Computed values

aqueous-phase Ge-O bond scission by NH3 in the SiGe oxide model cluster Ge(OH)3-OSiH3, 3 further explicit waters, etchant at 1 mol/L, associative path / r2SCAN-D4/SMD//B3LYP-D4 (remark: this method missed its lab check; the change with temperature is unreliable) / log10 of the reaction rate per bond in 1/s from the Eyring equation at 80 °C with 1 M etchant: 3.8
breaking of the Si–C bond in Si(OH)3-CH2SiH3 (model cluster for SiC or SiCO) by aqueous HF, 2 further explicit waters, etchant at 1 mol/L, dissociative path / r2SCAN-D4/SMD//B3LYP-D4 (remark: this method missed its lab check; the change with temperature is unreliable) / log10 of the reaction rate per bond in 1/s from the Eyring equation at 80 °C with 1 M etchant: -9.2
the aqueous oxidation of the Si-Si bond of SiH(OH)-SiH2 in the ring SiH(OH)(SiH2)3 (a cluster model of amorphous silicon) by HO2⁻, 3 further explicit waters, etchant at 1 mol/L, multistep oxidation / DLPNO-CCSD(T)/CBS//B3LYP-D4 plus ωB97M-V/SMD solvation (remark: this method missed its lab check; the change with temperature is unreliable) / log10 of the reaction rate per bond in 1/s from the Eyring equation at 80 °C with 1 M etchant: 8.7
wet-etch step in which aqueous HF2⁻ breaks the In-O bond of the In2O3 cluster model InF2(H2O)-OIn(OH)2(H2O), 3 further explicit waters, etchant at 1 mol/L, a path on which the metal first binds the new group / PBE0-D3(BJ)/SMD//B3LYP-D4 (remark: this method missed its lab check; the change with temperature is unreliable; the metal has fewer neighbors than in many solids, so may react far more easily than its film; the metal may hold too few waters; ωB97M-V's barriers on metals are below measured ones; forms with a further bridge, which can be much lower, were left out) / log10 of the reaction rate per bond in 1/s from the Eyring equation at 80 °C with 1 M etchant: 6.0
wet-etch step in which aqueous HF2⁻ breaks the Ge-Si bond of the SiGe cluster model GeF3-SiH3, 3 further explicit waters, etchant at 1 mol/L, associative path / r2SCAN-D4/SMD//B3LYP-D4 (remark: this method missed its lab check; the change with temperature is unreliable; ωB97M-V's barriers for Ge and SiGe are far above those from measured etch rates) / log10 of the reaction rate per bond in 1/s from the Eyring equation at 80 °C with 1 M etchant: -4.4
F⁻-mediated splitting of Si(OH)3-OSi(OH)3 (SiO2 model cluster) at its Si–O bond under aqueous conditions, no further explicit waters, etchant at 1 mol/L, associative path / DLPNO-CCSD(T)/CBS//B3LYP-D4 plus ωB97M-V/SMD solvation (remark: this method missed its lab check; the change with temperature is unreliable; with so few waters the separated reactants lie too high, so the etchant seems too reactive) / log10 of the reaction rate per bond in 1/s from the Eyring equation at 80 °C with 1 M etchant: 7.3
aqueous-phase Si–N bond cleavage by H2O, aided by ethylenediamine, in the SiN_x model cluster Si(NH2)3-NH2, 3 further explicit waters, etchant at 1 mol/L, associative path / r2SCAN-D4/SMD//B3LYP-D4 (remark: this method missed its lab check; the change with temperature is unreliable; ωB97M-V's Si-N barriers are far below those from measured etch rates) / log10 of the reaction rate per bond in 1/s from the Eyring equation at 80 °C with 1 M etchant: 4.4
the aqueous cleavage of the Sc-O bond of Sc(OH)F(H2O)-OSc(OH)2(H2O) (a cluster model of Sc2O3) by OH⁻, 3 further explicit waters, etchant at 1 mol/L, hydrolysis / r2SCAN-D4/SMD//B3LYP-D4 (remark: this method missed its lab check; the change with temperature is unreliable; the metal has fewer neighbors than in many solids, so may react far more easily than its film; the metal may hold too few waters; ωB97M-V's barriers on metals are below measured ones; forms with a further bridge, which can be much lower, were left out) / log10 of the reaction rate per bond in 1/s from the Eyring equation at 80 °C with 1 M etchant: 7.0
Si–N bond-breaking reaction between OH⁻ and a cluster mimicking silicon nitride (Si(NH2)(OH)2-NH2) under aqueous conditions, 3 further explicit waters, etchant at 1 mol/L, associative path / ωB97M-V/C-PCM//B3LYP-D4 (remark: this method missed its lab check; the change with temperature is unreliable; ωB97M-V's Si-N barriers are far below those from measured etch rates) / log10 of the reaction rate per bond in 1/s from the Eyring equation at 80 °C with 1 M etchant: 4.1
Ge–Ge bond-breaking reaction between HF2⁻ and GeH(GeH3)(SiH3)-GeH3, a cluster model for SiGe, in water, 3 further explicit waters, etchant at 1 mol/L, direct path with no adduct / ωB97M-V/C-PCM//B3LYP-D4 (remark: this method missed its lab check; the change with temperature is unreliable; ωB97M-V's barriers for Ge and SiGe are far above those from measured etch rates) / log10 of the reaction rate per bond in 1/s from the Eyring equation at 80 °C with 1 M etchant: -11.8
the aqueous cleavage of the Si-N bond of Si(NH2)2(OH)-NHSiH3 (a cluster model of silicon nitride) by HF with HCl, 3 further explicit waters, etchant at 1 mol/L, its parts already together, associative path / ωB97M-V/C-PCM//B3LYP-D4 (remark: this method missed its lab check; the change with temperature is unreliable; probably overstates the barrier, as another protonated group would leave first; ωB97M-V's Si-N barriers are far below those from measured etch rates) / common logarithm of the transition-state theory (TST) rate per bond per second with 1 molar pre-associated etchant at 80 °C: 6.2
Si–N bond cleavage in the silicon oxynitride cluster model Si(OSiH3)2(OH)-NHSiH3 by HF2⁻ in aqueous solution, 3 further explicit waters, etchant at 1 mol/L, associative path / ωB97M-V/C-PCM//B3LYP-D4 (remark: this method missed its lab check; the change with temperature is unreliable; a lower path may exist; ωB97M-V's Si-N barriers are far below those from measured etch rates) / log10 of the reaction rate per bond in 1/s from the Eyring equation at 80 °C with 1 M etchant: 1.7
aqueous-phase H3PO4 attack that cleaves the Hf–O bond of the Hf-silicate model cluster HfF3-OSi(OH)3, 3 further explicit waters, etchant at 1 mol/L, a path on which the metal first binds the new group / LC-ωPBE-D3(BJ)/SMD//B3LYP-D4 (remark: this method missed its lab check; the change with temperature is unreliable; rough, as its top isn't a saddle; the metal has fewer neighbors than in many solids, so may react far more easily than its film; the metal may hold too few waters; ωB97M-V's barriers on metals are below measured ones; forms with a further bridge, which can be much lower, were left out) / log10 of the reaction rate per bond in 1/s from the Eyring equation at 80 °C with 1 M etchant: 3.5 / log10 of the reaction rate per bond in 1/s from the Eyring equation at 160 °C with 1 M etchant: 5.2
aqueous cleavage of the Si-O bond of Si(CH2NH2)(OH)2-OSiH3 (a cluster model of a low-k film or a silane's monolayer) by acid hydrolysis with H3O⁺, 3 further explicit waters, etchant at 1 mol/L, associative path / PBE0-D3(BJ)/SMD//B3LYP-D4 (remark: this method missed its lab check; the change with temperature is unreliable) / log10 of the reaction rate per bond in 1/s from the Eyring equation at 80 °C with 1 M etchant: 2.4 / log10 of the reaction rate per bond in 1/s from the Eyring equation at 160 °C with 1 M etchant: 4.0
wet-etch step in which aqueous NH2O⁻ breaks the Si-O bond of the SiO2 cluster model Si(OH)2F-OSiH3, 3 further explicit waters, etchant at 1 mol/L, associative path / ωB97M-V/C-PCM//B3LYP-D4 (remark: this method missed its lab check; the change with temperature is unreliable) / log10 of the reaction rate per bond in 1/s from the Eyring equation at 80 °C with 1 M etchant: 3.4
aqueous cleavage of the Si-O bond of Si(OH)-O at a corner of the prism Si6O9, on the edge between its two triangles, whose other corners bear H (a cluster model of SiO2) by HF2⁻, 3 further explicit waters, etchant at 1 mol/L, associative path / LC-ωPBE-D3(BJ)/SMD//B3LYP-D4 (remark: this method missed its lab check; the change with temperature is unreliable) / log10 of the reaction rate per bond in 1/s from the Eyring equation at 80 °C with 1 M etchant: 1.5
wet-etch step in which aqueous H2PO4⁻ breaks the Al-O bond of the Al2O3 cluster model Al(OH)2(H2O)-OAl(OH)2(H2O), 3 further explicit waters, etchant at 1 mol/L, a path on which the metal first binds the new group / ωB97M-V/C-PCM//B3LYP-D4 (remark: this method missed its lab check; the change with temperature is unreliable; the metal has fewer neighbors than in many solids, so may react far more easily than its film; the metal may hold too few waters; ωB97M-V's barriers on metals are below measured ones; forms with a further bridge, which can be much lower, were left out) / log10 of the reaction rate per bond in 1/s from the Eyring equation at 80 °C with 1 M etchant: 6.8 / log10 of the reaction rate per bond in 1/s from the Eyring equation at 160 °C with 1 M etchant: 7.9
Si–O scission in SiH3-OH by H3PO4(aq), 3 further explicit waters, etchant at 1 mol/L, associative path / PBE0-D3(BJ)/SMD//B3LYP-D4 (remark: this method missed its lab check; the change with temperature is unreliable) / log10 of the reaction rate per bond in 1/s from the Eyring equation at 80 °C with 1 M etchant: 3.3 / log10 of the reaction rate per bond in 1/s from the Eyring equation at 160 °C with 1 M etchant: 3.4
H3O⁺-assisted Si–O bond scission by HF in the aluminum silicate cluster Si(OH)3-OAl(OH)2(H2O) in water, 3 further explicit waters, etchant at 1 mol/L, its parts already together, associative path / ωB97M-V/C-PCM//B3LYP-D4 (remark: this method missed its lab check; the change with temperature is unreliable; the metal has fewer neighbors than in many solids, so may react far more easily than its film; the metal may hold too few waters; forms with a further bridge, which can be much lower, were left out) / common logarithm of the transition-state theory (TST) rate per bond per second with 1 molar pre-associated etchant at 80 °C: 2.7
the aqueous oxidation of the Si-C bond of Si(OSiH3)3-CH3 (a cluster model of a low-k organosilicate) by HO2⁻, 3 further explicit waters, etchant at 1 mol/L, multistep oxidation / PBE0-D3(BJ)/SMD//B3LYP-D4 (remark: this method missed its lab check; the change with temperature is unreliable) / log10 of the reaction rate per bond in 1/s from the Eyring equation at 80 °C with 1 M etchant: -3.9
Ge-H hydrolysis of GeH(GeH3)2-H by H2O (Ge cluster model, aqueous), no further explicit waters, etchant at 1 mol/L, direct path with no adduct / PBE0-D3(BJ)/SMD//B3LYP-D4 (remark: this method missed its lab check; the change with temperature is unreliable; ωB97M-V's barriers for Ge and SiGe are far above those from measured etch rates) / log10 of the per-bond transition state theory rate in s⁻¹ at 80 °C in pure H2O: -18.3 / log10 of the per-bond transition state theory rate in s⁻¹ at 160 °C in pure H2O: -13.3
aqueous cleavage of the Si-N bond of Si(OPO(OH)2)(OH)2-NHSiH3 (a cluster model of nitride in phosphoric acid) by OH⁻, 3 further explicit waters, etchant at 1 mol/L, associative path / r2SCAN-D4/SMD//B3LYP-D4 (remark: this method missed its lab check; the change with temperature is unreliable; ωB97M-V's Si-N barriers are far below those from measured etch rates) / log10 of the reaction rate per bond in 1/s from the Eyring equation at 80 °C with 1 M etchant: 4.1
the aqueous cleavage of the Si-N bond of SiH2(NH2)-NHSiH3 (a cluster model of hydrogen-rich nitride or polysilazane) by F⁻, 3 further explicit waters, etchant at 1 mol/L, associative path / PBE0-D3(BJ)/SMD//B3LYP-D4 (remark: this method missed its lab check; the change with temperature is unreliable; ωB97M-V's Si-N barriers are far below those from measured etch rates) / log10 of the reaction rate per bond in 1/s from the Eyring equation at 80 °C with 1 M etchant: 0.5
the aqueous cleavage of the Si-C bond of Si(OH)3-CH2SiH3 (a cluster model of SiC or SiCO) by F⁻ with NH4⁺, 3 further explicit waters, etchant at 1 mol/L, its parts already together, associative path / PBE0-D3(BJ)/SMD//B3LYP-D4 (remark: this method missed its lab check; the change with temperature is unreliable) / common logarithm of the transition-state theory (TST) rate per bond per second with 1 molar pre-associated etchant at 80 °C: -8.6